Calculated properties

At the HSE06 hybrid DFT level, Zn₂PBr (space group I4̄2d) shows a calculated minimum vertical band gap of 2.885 eV.
At the HSE06 hybrid DFT level, CsPdI₃ (space group C2/m) shows a mass density of 4.343 g/cm³, an average nearest-neighbor distance ⟨dNN⟩ of 2.849 Å, an a of 7.854 Å, a unit cell dimension b of 12.00 Å, a lattice parameter c of 10.10 Å and a conventional-cell β of 94.89 deg.
At the DFT-LDA level, Ta₃Cr₂ (space group I4/mmm) (same cell size and shape as Ta₃Mo₂) shows a near-Fermi-level density of states (DOS, window half-width ≈ 0.2 eV) of 1.250 states/eV per atom.
According to r2SCAN meta-GGA, Pd₂Ga₃ (space group P3̄m1) has a mass density of 8.650 g/cm³, an average nearest-neighbor distance ⟨dNN⟩ of 2.536 Å, an a of 4.244 Å, a lattice parameter c of 5.194 Å and a mean first-shell distance at the Ga site of 2.767 Å.